Simulation summary

compound, system, theory, remark, result
Si(001) 2×1 surface without co-adsorbates, "reaction SiH2* → SiH* + H* (decomposition of an adsorbed fragment; the group's H moves to a surface Si atom that is bonded to its site) bridging neighbouring atoms of two dimers in one row (Si and Si), 2.36 nm² cell", r2SCAN+rVV10, the reference surface relaxed to a lower form, d(H–Si) at the TS (bond formed) 1.74 Å; TS bond length of the Si–H bond that is cleaved 1.78 Å; lower limit of the transition-state imaginary frequency 521 1/cm
a-Al2O3 with a surface OH coverage of 7.2 per nm², "reaction O-H* + Si3H8 → O-SiH2(SiH3)* + SiH4, 1.11 nm² cell", r2SCAN+rVV10, one patch of a glass that a learned potential made; other bonds change too; the slab has a lower form, "dTS(H–Si) of the bond formed in the reaction 2.24 Å; dTS(Si–O) of the bond formed in the reaction 1.75 Å; dTS(O–H) of the bond cleaved in the reaction 1.01 Å; Si-Si separation in the transition state, bond broken in the reaction 2.86 Å; TS imaginary frequency (lower bound) 163 1/cm"
α-cristobalite SiO2(101) with a single-silanol surface concentration of 4.9 × 10¹⁴ cm⁻², "reaction O-H* + Si2Cl6 → O-SiCl3* + SiHCl3 (first ligand exchange; SiCl3 = trichlorosilyl), 1.63 nm² cell", r2SCAN+rVV10, -, TS bond length of the new H-Si bond 2.22 Å; TS bond length of the new Si-O bond 1.75 Å; TS bond length of the scissile O-H bond 1.04 Å; Si-Si distance at the transition state (a bond that the reaction breaks) 3.01 Å; lower limit of the transition-state imaginary vibrational frequency 298 1/cm
pristine W(110), "reaction C4H12NSi* + H2 → C4H13NSi + H* at a full inhibitor layer of bis(dimethylamino)dimethylsilane (bound by SiMe2(NMe2)2 → SiC4H12N* + C2H6N*; 1.3 per nm²), 1.48 nm² cell", r2SCAN+rVV10, the saddle covers only an earlier part of the step; the saddle may be that of another motion, "dTS(H–Si) of the bond formed in the reaction 3.78 Å; H-H separation in the transition state, bond broken in the reaction 0.75 Å; Si-W interatomic distance at the TS geometry (min. of 3 bonds broken in the reaction) 2.56 Å; longest silicon–tungsten distance in the transition state among the 3 such bonds broken in the reaction 2.84 Å; dTS(C–W) of the bond cleaved in the reaction 2.74 Å; dTS(N–W) of the bond cleaved in the reaction 2.27 Å"